Within r²SCAN, PdAl2O4H [P63/mmc] (remark: the magnetic order is undecided) is found to have a site magnetic moment (max.) of 0.09 μ_B, a magnetisation μ0M of 0.00 T, a magnitude of the spin polarisation P at the Fermi energy of 0.00 % and a lowest energy among non-FM spin configurations, referenced to FM of 0.0 meV per magnetic atom. Within r2SCAN+rVV10, Ba5W4O15 [P63/mmc] is found to have a site magnetic moment (max.) of 0.36 μ_B, a magnetisation μ0M of 0.00 T, a magnitude of the spin polarisation P at the Fermi energy of 0.00 % and a lowest energy among non-FM spin configurations, referenced to FM of -5 meV per magnetic atom. Re2FeNi12Ir8B6 [Fm-3m] was studied in r²SCAN, where its site magnetic moment (max.) equals 3.42 μ_B, its magnetisation μ0M equals 0.35 T, its magnitude of the spin polarisation P at the Fermi energy equals 77 % and its lowest energy among non-FM spin configurations, referenced to FM equals 68 meV per magnetic atom. TiV9O25 [P-1] was studied in r2SCAN+U (remark: the magnetic order is undecided), where its site magnetic moment (max.) equals 0.72 μ_B. In experiments on MnPt3 (AuCu3 type, Pm-3m), the saturation magnetisation is 0.8 T (80 K). In experiments on MnPt3 (Cu3Au type, Pm-3m), the ordered moment is 3.6 μB (for Mn, 77 K, neutron diffraction and magnetization). MnPt3 [I4/mmm] was studied in r²SCAN, where its site magnetic moment (max.) equals 4.02 μ_B, its magnetisation μ0M equals 0.00 T, its magnitude of the spin polarisation P at the Fermi energy equals 0.00 % and its lowest energy among non-FM spin configurations, referenced to FM equals -89.5 meV per magnetic atom. HfTaCo3Ga [Cmc21] was studied in r²SCAN (remark: the magnetic order is undecided), where its site magnetic moment (max.) equals 1.28 μ_B, its magnetisation μ0M equals 0.00 T, its magnitude of the spin polarisation P at the Fermi energy equals 0.00 % and its lowest energy among non-FM spin configurations, referenced to FM equals -24 meV per magnetic atom. Within r²SCAN, Ti8Ru13Ge7 [R3m] (remark: the magnetic order is undecided) is found to have a site magnetic moment (max.) of 1.12 μ_B, a magnetisation μ0M of 0.06 T, a magnitude of the spin polarisation P at the Fermi energy of 86 % and a lowest energy among non-FM spin configurations, referenced to FM of 1 meV per magnetic atom. Ca2FeCrO5 [Pmc21] was studied in r2SCAN+U, where its site magnetic moment (max.) equals 3.69 μ_B, its magnetisation μ0M equals 0.00 T and its lowest energy among non-FM spin configurations, referenced to FM equals -116.8 meV per magnetic atom. LiGdMg14Se16 [I4/mmm] was studied in HSEsol (remark: the magnetic order is undecided), where its site magnetic moment (max.) equals 6.99 μ_B, its magnetisation μ0M equals 0.12 T and its lowest energy among non-FM spin configurations, referenced to FM equals 0.0 meV per magnetic atom. Within PBEsol, Sr5RuO8 [Pbam] is found to have a site magnetic moment (max.) of 1.00 μ_B, a magnetisation μ0M of 0.11 T, a magnitude of the spin polarisation P at the Fermi energy of 100 % and a lowest energy among non-FM spin configurations, referenced to FM of 13 meV per magnetic atom. Ni2PtIrO8 [Cmmm] was studied in r²SCAN, where its site magnetic moment (max.) equals 1.45 μ_B, its magnetisation μ0M equals 0.00 T, its magnitude of the spin polarisation P at the Fermi energy equals 0.00 % and its lowest energy among non-FM spin configurations, referenced to FM equals -20 meV per magnetic atom. Within r²SCAN, Ba2NiRhP2 [Cmc21] (remark: the magnetic order is undecided) is found to have a site magnetic moment (max.) of 0.22 μ_B, a magnetisation μ0M of 0.00 T, a magnitude of the spin polarisation P at the Fermi energy of 0.00 % and a lowest energy among non-FM spin configurations, referenced to FM of -3 meV per magnetic atom. Mo3Co2Au3 [P2/m] was studied in r²SCAN, where its site magnetic moment (max.) equals 1.61 μ_B, its magnetisation μ0M equals 0.00 T, its magnitude of the spin polarisation P at the Fermi energy equals 0.00 % and its lowest energy among non-FM spin configurations, referenced to FM equals -76 meV per magnetic atom. BaSc15C10 [Im-3m] was studied in r²SCAN (remark: the magnetic order is undecided), where its site magnetic moment (max.) equals 0.07 μ_B, its magnetisation μ0M equals 0.03 T and its magnitude of the spin polarisation P at the Fermi energy equals 79 %. Tl2Ba2Cu3F12 [Pn-3] was studied in r²SCAN, where its site magnetic moment (max.) equals 0.76 μ_B, its magnetisation μ0M equals 0.12 T and its lowest energy among non-FM spin configurations, referenced to FM equals 8 meV per magnetic atom. Within r²SCAN, LiTi3O4 [C2/m] (remark: the magnetic order is undecided) is found to have a site magnetic moment (max.) of 0.29 μ_B, a magnetisation μ0M of 0.04 T, a magnitude of the spin polarisation P at the Fermi energy of 3 % and a lowest energy among non-FM spin configurations, referenced to FM of 3 meV per magnetic atom.